PBE gives HfTe₆VZr in No. 8 (remark: doubtful: it includes the strain energy of another functional's geometry) an E_form of -0.64 eV/atom. PBEsol gives the (100) surface of MnZnF2Cl2 in Cmmm (10.2 Å film) a maximum spin magnetic moment on a single atom of 3.929 μ_B. LDA gives the (100) surface of CGeSi₂ in No. 31 (10.2 Å film) a CBM depth below vacuum of 4.68 eV. r2SCAN predicts that a neutral Ge antisite on the Si site in ordered Ge₀.₅Si₀.₅O₂ in No. 20 (24-atom cell, from the pure elements) has a defect formation energy of 3.77 eV.